{"formula": "monoclinic Al2In5N7", "sg": "C2, #5", "case": "-1.6% (001) biaxial strain", "xc": "rev-vdW-DF2", "mean electron mass [electron masses]": 0.09}
{"formula": "rhombohedral CdO6Sn2Zn", "sg": "R3, #146", "xc": "DFT (PBE)", "mean electron mass [electron masses]": 0.16}
{"formula": "MgCd2SnO4", "sg": "Amm2", "case": "-1% uniaxial strain along [010]", "xc": "LAK", "mean electron mass [electron masses]": 0.37}
{"formula": "monoclinic GeS4Sn", "sg": "P2/m, #10", "case": "[010], [001] shear strain component = +6.75%", "xc": "PBE+D3(BJ)", "mean electron mass [electron masses]": 0.39}
{"formula": "orthorhombic S3SeSn2", "sg": "Pmc2_1, #26", "xc": "r²SCAN+D3(BJ)", "mean electron mass [electron masses]": 0.33}
{"formula": "cubic Br3CsPb", "sg": "Pm-3m, #221", "case": "ε = +3% along [110], all other strain components zero", "xc": "LAK", "remark": "doubtful: the result may have an error that comes from the set-up or the analysis", "mean electron mass [electron masses]": 0.28}
{"formula": "orthorhombic O6Sr2TiZr", "sg": "Amm2, #38", "case": "starting from the Amm2 structure", "xc": "AM05+U", "remark": "doubtful", "mean electron mass [electron masses]": 0.91}
{"formula": "monoclinic H2Li2O5Se", "sg": "P2_1, #4", "case": "ε = -2.4% along [001], all other strain components zero", "xc": "DFT (PBEsol)", "mean electron mass [electron masses]": 0.75}